Calculated properties

[anisotropic Eliashberg theory in r2SCAN] CuAs (No. 194): anisotropic Eliashberg T_c (r2SCAN, with any spin-orbit correction) = 5.2 K
[r2SCAN meta-GGA] SnHf3O8 (No. 1), temperature: 300, grain: 1: κ_L along c at room temperature (r2SCAN-BTE) = 5.89 W/m-K
[r2SCAN+rVV10] Zn8Te7S (No. 216): density ρ = 5.57 g/cm³, energy relative to the most stable decomposition products = 30 meV atom⁻¹, atomization energy per atom = 2.67 eV/atom
[r2SCAN meta-GGA] Hf3N(11-21) surface (No. 182): surface formation energy = 2.18 J/m^2